First-principles data

## adsorbate-free rutile-type TiO2(110), ordered monolayer of C6H6O (R-OH → RO* + H*, R = phenyl, H* on a surface anion)
BEEF-vdW on rev-vdW-DF2 geometries results
remark: not checked against measurements; sensitive to the slab's thickness; a small difference, which magnifies errors
reaction energy per additional molecule as coverage goes from 2.61 to 3.49 nm⁻² (negative if favourable): -1.0 eV

## CoAl (Pm-3m), under a constant hydrostatic pressure of 4 GPa, in tension along [100], other stresses relaxed, stress and strain counted from the hydrostatic state
RPBE results
remark: not checked against measurements; in r2SCAN an instability sets in before the peak
ideal tensile strength σ_ideal at the first Cauchy stress maximum: 44.0 GPa
critical engineering strain ε_c at peak tensile stress: 62.5 %